Calculated properties

formula; system; method; remark; mean bond length of F bound to 1 cation (at the polarization's negative face) [Å]; mean Bader charge of F bound to 1 cation (at the polarization's negative face) [e]; ⟨M–O⟩ bond length of 2-coordinated O at the negative polar (P⁻) termination [Å]; average net Bader charge of O with 2 cation neighbors at the P− surface [e]; ⟨M–O⟩ bond length of 3-coordinated O at the negative polar (P⁻) termination [Å]; average net Bader charge of O with 3 cation neighbors at the P− surface [e]
Pca2_1 Hf₀.₅Zr₀.₅O₂ (011) slab in vacuum (8 cation layers); polar axis: c, cation order: alternating Hf/Zr planes, cell: 1×2 (75 Å²), positive face: 1 F⁻ added per cell, negative face: 1 O replaced with F per cell; r2SCAN+rVV10; not checked against measurements; 1.92; -0.70; 2.01; -1.28; 2.11; -1.31